amorphous ternary oxide containing indium and zinc in a mole ratio of 1 to 3, Zn atom (bonded to 4 O; 3.18 Å from the defect) at an O vacancy holding two H (charge +2; as one H on metal and a hydroxyl; the missing O was bonded to 1 In and 3 Zn; nearest metals Zn at 2.0 Å, Zn at 2.3 Å, Zn at 2.4 Å, In at 2.4 Å and Zn at 3.2 Å) by LAK on r²SCAN geometries (remark: such values missed their lab check; a learned potential made the glass) -> C_Q(⁶⁷Zn) 22.3 MHz
fcc Ir, Va(Ir) migration, path: a nearest-neighbour hop by GGA-PBEsol (remark: this method missed its lab check) -> ΔP_min, lowest principal value of the transition-state elastic dipole tensor less the orientational average of the ground-state one (P > 0 for expansion) -1.9 eV, middle principal value of the elastic dipole difference between the transition state and the orientational average of the ground state, positive for expansion 5.3 eV, largest principal value of the saddle-point elastic dipole tensor relative to the orientationally averaged ground-state dipole tensor (positive for lattice expansion) 20.4 eV
amorphous ternary oxide containing gallium and zinc in a mole ratio of 2 to 1, O atom (bonded to 2 Ga and 1 Zn; 3.21 Å from the defect) at interstitial H (charge -1; as H on metal; nearest metals Zn at 1.6 Å, Zn at 1.7 Å, Zn at 2.4 Å, Zn at 2.8 Å and Ga at 3.5 Å) by LAK on r²SCAN geometries (remark: such values missed their lab check; a learned potential made the glass; usually not the lowest form at this charge; includes a lasting rearrangement of the glass) -> nuclear quadrupole coupling constant C_Q of ¹⁷O 4.91 MHz
gas-phase dissociative ionization e⁻ + CuF(vtms) → Cu(vtms)⁺ (rearranged) + F + 2 e⁻, vtms: vinyltrimethylsilane by B2GP-PLYP-D3(BJ)//ωB97X-D3(BJ) (remark: not checked against measurements) -> thermodynamic threshold (T = 0 K) 11.25 eV
decomposition of adsorbed SiHBr2 to adsorbed SiBr2 and adsorbed H on the silicon-terminated (10-11) face of hexagonal MoSi2 by harmonic transition-state theory on RPBE//rev-vdW-DF2 (remark: no saddle, as the path falls straight to the products) -> log10 of the reverse reaction rate per site in s⁻¹ at unit coverages and 300 °C 6.7
a single In adatom on graphene by transition-state theory on PBEsol (remark: the same calculation in r2SCAN+rVV10 missed its lab check on barriers; the prefactor is assumed, and may be tenfold off; only a scale, as the barrier is under 3 kT) -> hopping rate per path in the easiest direction at 250 °C 1.1e+12 s⁻¹, hopping rate per path in the easiest direction at 400 °C 2.4e+12 s⁻¹
antipolar o-Hf0.5Zr0.5O2 (Pbca) with 6.25% Y cation substitution compensated by 1.56% vacancies on the O sublattice, epitaxial constraint: polar phase (111), biaxial strain -2%, orientation of lowest energy for this phase, 1 SQS, Hf15Zr15Y2O63 by r²SCAN+rVV10 -> mean net Bader charge of Y 2.23 e, mean net Bader charge of Hf 2.72 e, mean net Bader charge of Zr 2.68 e, mean net Bader charge of O -1.36 e
formation of the Si(SH)2⁺/SH⁻ ion pair in electron collisions with free Si(SH)3 molecules by PBE0-D3(BJ)//ωB97X-D3(BJ) (remark: not checked against measurements) -> thermodynamic threshold (T = 0 K) 8.46 eV